elementary step SiBr* + H* → HBr* + Si* on Mo5Si3(110) with Si termination by harmonic transition-state theory on r2SCAN+rVV10//rev-vdW-DF2 (remark: the same calculation in rev-vdW-DF2 missed its lab check on barriers) → log10 of the forward reaction rate per site in s⁻¹ at unit coverages and 200 °C -8.8, log10 of the forward reaction rate per site in s⁻¹ at unit coverages and 300 °C -4.9, log10 of the forward reaction rate per site in s⁻¹ at unit coverages and 400 °C -2.2, log10 kb (s⁻¹ per site, unit coverages) at 300 °C 10.4
the reaction Cu(dmap)2* → Cu(CH3N(CH3)CH2C(CH3)O)(dmap)* + H* on Al-terminated θ-CuAl2(001) precovered with 2.7 CH3CH(CH2)CH3 per nm², 1.83 nm² cell, dmap: 1-dimethylamino-2-propoxide by harmonic transition-state theory on rev-vdW-DF2 (remark: this method missed its lab check on clean surfaces' barriers; the surface itself rearranges; the layer rearranges into a higher form than its reference, and a lower one may exist; the search may have missed a lower arrangement of the layer; may be too fast, as any rise to the separated fragments isn't counted) → log₁₀ of the forward rate constant kf (s⁻¹) at 200 °C 1.2, log₁₀ of the forward rate constant kf (s⁻¹) at 300 °C 3.4, log₁₀ of the forward rate constant kf (s⁻¹) at 400 °C 4.9
conversion of surface-bound CH3OH to surface-bound CH3O and one H adatom on Mo(321) with acac preadsorbed at an areal density of 1.8 nm⁻², 1.67 nm² cell, acac: acetylacetonate by harmonic transition-state theory on r2SCAN+rVV10//rev-vdW-DF2 (remark: the same calculation in rev-vdW-DF2 missed its lab check on clean surfaces' barriers; the layer has a lower arrangement that the search missed) → log₁₀ of the forward rate constant kf (s⁻¹) at 200 °C 11.2, log₁₀ of the forward rate constant kf (s⁻¹) at 300 °C 11.5, log₁₀ of the forward rate constant kf (s⁻¹) at 400 °C 11.8, log10 kb (s⁻¹ per site, unit coverages) at 300 °C -7.2
the reaction SiH3CH3* → SiH2CH3* + H* on Si-terminated PtSi(011) (axes b < a < c) precovered with 5.1 F per nm², 1.58 nm² cell by harmonic transition-state theory on r2SCAN+rVV10//rev-vdW-DF2 (remark: the same calculation in rev-vdW-DF2 missed its lab check on clean surfaces' barriers; it may split as it lands) → log₁₀ of the forward rate constant kf (s⁻¹) at 200 °C 8.1, log₁₀ of the forward rate constant kf (s⁻¹) at 300 °C 8.8, log₁₀ of the forward rate constant kf (s⁻¹) at 400 °C 9.3
SiCl4* dissociation to SiCl3* and Cl* on the Co/Si-terminated CoSi(100) surface at a preadsorbed CO coverage of 3.4 nm⁻², surface cell area 1.17 nm² by harmonic transition-state theory on r2SCAN+rVV10//rev-vdW-DF2 (remark: the same calculation in rev-vdW-DF2 missed its lab check on clean surfaces' barriers; DFT didn't follow the whole path; the slab's lower magnetic state isn't used; may be too fast, as any rise to the separated fragments isn't counted) → log₁₀ of the forward rate constant kf (s⁻¹) at 200 °C 6.8, log₁₀ of the forward rate constant kf (s⁻¹) at 300 °C 7.8, log₁₀ of the forward rate constant kf (s⁻¹) at 400 °C 8.5
formation of HfI3* and HI* from HfI4* and H* on the silicon-terminated HfSi(210) surface (indexed with b < c < a) by harmonic transition-state theory on r2SCAN+rVV10//rev-vdW-DF2 (remark: the same calculation in rev-vdW-DF2 missed its lab check on barriers) → log10 of the forward reaction rate per site in s⁻¹ at unit coverages and 200 °C -8.8, log10 of the forward reaction rate per site in s⁻¹ at unit coverages and 300 °C -4.9, log10 of the forward reaction rate per site in s⁻¹ at unit coverages and 400 °C -2.2, log10 kb (s⁻¹ per site, unit coverages) at 300 °C 6.9
Ir(Me-amd)(CO)2* → Ir(CH3NC(CH3)NCH2)(CO)2* + H* over Ir(111) at 5.6 preadsorbed NH per nm², 1.61 nm² cell, Me-amd: N,N'-dimethylacetamidinate by harmonic transition-state theory on optB88-vdW//rev-vdW-DF2 (remark: the same calculation in rev-vdW-DF2 missed its lab check on clean surfaces' barriers; the layer has a lower arrangement that the search missed; the layer rearranges into a higher form than its reference, and a lower one may exist; the search may have missed a lower arrangement of the layer; may be too fast, as any rise to the separated fragments isn't counted) → log₁₀ of the forward rate constant kf (s⁻¹) at 200 °C 4.4, log₁₀ of the forward rate constant kf (s⁻¹) at 300 °C 5.8, log₁₀ of the forward rate constant kf (s⁻¹) at 400 °C 6.8, base-10 logarithm of the reaction probability per incident gas molecule at 300 °C, if not blocked by the layer 0.0
the reaction Zr(CH3O)(MeCp)2(CH2)* → Zr(CH3O)(MeCp)2* + CH2* on Al-terminated D023-ZrAl3(110) by harmonic transition-state theory on optB88-vdW//rev-vdW-DF2 (remark: the same calculation in rev-vdW-DF2 missed its lab check on barriers; no saddle, and the path may rise further) → log₁₀ of the forward rate constant kf (s⁻¹) at 200 °C 2.0, log₁₀ of the forward rate constant kf (s⁻¹) at 300 °C 4.0, log₁₀ of the forward rate constant kf (s⁻¹) at 400 °C 5.4, log10 kb (s⁻¹ per site, unit coverages) at 300 °C 0.9
Co(tmeda)(CH3)Cl(ads) + H(ads) → Co(tmeda)Cl(ads) + CH4(ads) on Co(0001), tmeda: tetramethylethylenediamine by harmonic transition-state theory on RPBE//rev-vdW-DF2 (remark: the barrier may be far too high, as the path may not begin at the reactant's lowest pose; only an estimate, as no saddle converged; further bonds break past the saddle) → log10 of the forward reaction rate per site in s⁻¹ at unit coverages and 200 °C -3.4, log10 of the forward reaction rate per site in s⁻¹ at unit coverages and 300 °C -0.6, log10 of the forward reaction rate per site in s⁻¹ at unit coverages and 400 °C 1.4
the reaction CH3* → CH2* + H* on Al/Cu-terminated η2-CuAl(001) (axes b < c < a) by harmonic transition-state theory on RPBE//rev-vdW-DF2 → log₁₀ of the forward rate constant kf (s⁻¹) at 200 °C -6.2, log₁₀ of the forward rate constant kf (s⁻¹) at 300 °C -3.0, log₁₀ of the forward rate constant kf (s⁻¹) at 400 °C -0.8, log10 kb (s⁻¹ per site, unit coverages) at 300 °C 2.2
reaction Ru(cymene)(tmm)* → Ru(cymene)* + tmm* on Ru(0001) precovered with 7.5 O per nm², 1.59 nm² cell, cymene: p-cymene, tmm: trimethylenemethane by harmonic transition-state theory on r2SCAN+rVV10//rev-vdW-DF2 (remark: the same calculation in rev-vdW-DF2 missed its lab check on clean surfaces' barriers; only an estimate, as no saddle converged; may be too fast, as any rise to the separated fragments isn't counted) → log₁₀ of the forward rate constant kf (s⁻¹) at 200 °C 10.4, log₁₀ of the forward rate constant kf (s⁻¹) at 300 °C 10.8, log₁₀ of the forward rate constant kf (s⁻¹) at 400 °C 11.1
the reaction Ni(CH2CHCH2)* + O* → Ni* + CH2CHCH2O* on Ni(111) by harmonic transition-state theory on r2SCAN+rVV10//rev-vdW-DF2 (remark: the same calculation in rev-vdW-DF2 missed its lab check on barriers; only an estimate, as no saddle converged) → log10 of the forward reaction rate per site in s⁻¹ at unit coverages and 200 °C -3.4, log10 of the forward reaction rate per site in s⁻¹ at unit coverages and 300 °C -0.7, log10 of the forward reaction rate per site in s⁻¹ at unit coverages and 400 °C 1.2, log10 kb (s⁻¹ per site, unit coverages) at 300 °C 5.3